DFT results

single Mo adatom at an A step (with a square microfacet) of Ag(111) by PBEsol (remark: the same calculation in r2SCAN+rVV10 missed its lab check on metal adatoms; the adatom is metastable, as it's lower once it enters or rearranges the surface) -> adsorption energy at the step's foot, from the free atom (negative if bound) -3.075 eV
isolated Ru adatom at the B-type step (triangular microfacet) on Pd(111) by r2SCAN+rVV10 (remark: this method missed its lab check on metal adatoms; the adatom is metastable, as it's lower once it enters or rearranges the surface; the slab's magnetism may be an artefact) -> adsorption energy at the step's foot, from the free atom (negative if bound) -5.242 eV
single Au atom adsorbed at a close-packed step of Ir(100) by r2SCAN+rVV10 (remark: this method missed its lab check on metal adatoms) -> adsorption energy at the step's foot, from the free atom (negative if bound) -4.311 eV
a single Zn adatom at a B step (with a triangular microfacet) of Au(111) by RPBE (remark: the same calculation in r2SCAN+rVV10 missed its lab check on metal adatoms) -> adsorption energy at the step's foot, from the free atom (negative if bound) -1.038 eV
single Sb atom adsorbed at a close-packed step of Cu(100) by RPBE (remark: not checked against measurements) -> adsorption energy at the step's foot, from the free atom (negative if bound) -3.304 eV
a single Nb adatom at a B step (with a triangular microfacet) of Pt(111) by r2SCAN+rVV10 (remark: this method missed its lab check on metal adatoms; the adatom is metastable, as it's lower once it enters or rearranges the surface; the slab's magnetism may be an artefact) -> adsorption energy at the step's foot, from the free atom (negative if bound) -8.066 eV
single Al adatom at an A step (with a square microfacet) of Co(0001) by RPBE (remark: the same calculation in r2SCAN+rVV10 missed its lab check on metal adatoms) -> adsorption energy at the step's foot, from the free atom (negative if bound) -3.949 eV
single Au adatom at an A step (with a square microfacet) of Hf(0001) by RPBE (remark: the same calculation in r2SCAN+rVV10 missed its lab check on metal adatoms; the slab's magnetism may be an artefact) -> adsorption energy at the step's foot, from the free atom (negative if bound) -4.172 eV
single Rh atom adsorbed at a close-packed step of Ni(100) by r2SCAN+rVV10 (remark: this method missed its lab check on metal adatoms) -> adsorption energy at the step's foot, from the free atom (negative if bound) -5.363 eV
isolated Ni adatom at the B-type step (triangular microfacet) on Rh(111) by r2SCAN+rVV10 (remark: this method missed its lab check on metal adatoms; the slab's magnetism may be an artefact) -> adsorption energy at the step's foot, from the free atom (negative if bound) -4.526 eV
a single Cr adatom at an A step (with a square microfacet) of Ru(0001) by r2SCAN+rVV10 (remark: this method missed its lab check on metal adatoms; functionals disagree on its spin; the slab's magnetism may be an artefact) -> adsorption energy at the step's foot, from the free atom (negative if bound) -4.039 eV
single W adatom at an A step (with a square microfacet) of Os(0001) by PBEsol (remark: the same calculation in r2SCAN+rVV10 missed its lab check on metal adatoms) -> adsorption energy at the step's foot, from the free atom (negative if bound) -9.189 eV
isolated Ti adatom at the B-type step (triangular microfacet) on Al(111) by RPBE (remark: the same calculation in r2SCAN+rVV10 missed its lab check on metal adatoms; the adatom is metastable, as it's lower once it enters or rearranges the surface; functionals disagree on its spin) -> adsorption energy at the step's foot, from the free atom (negative if bound) -3.942 eV
single Zr atom adsorbed at a close-packed step of V(110) by RPBE (remark: the same calculation in r2SCAN+rVV10 missed its lab check on metal adatoms; the program warned about an electronic state) -> adsorption energy at the step's foot, from the free atom (negative if bound) -6.079 eV
isolated Bi adatom at the B-type step (triangular microfacet) on Zn(0001) by RPBE (remark: the same calculation in r2SCAN+rVV10 missed its lab check on metal adatoms; the adatom is metastable, as it's lower once it enters or rearranges the surface) -> adsorption energy at the step's foot, from the free atom (negative if bound) -2.173 eV
single Pt adatom at an A step (with a square microfacet) of Mg(0001) by RPBE (remark: the same calculation in r2SCAN+rVV10 missed its lab check on metal adatoms; the adatom is metastable, as it's lower once it enters or rearranges the surface) -> adsorption energy at the step's foot, from the free atom (negative if bound) -6.021 eV
single In atom adsorbed at a close-packed step of Mo(110) by r2SCAN+rVV10 (remark: this method missed its lab check on metal adatoms; the slab's magnetism may be an artefact) -> adsorption energy at the step's foot, from the free atom (negative if bound) -4.091 eV